Ti5Co4Al [P4/mmm], (101) surface, 5.7 Å film / EAM (force field) / E_surf 1.7 J m-2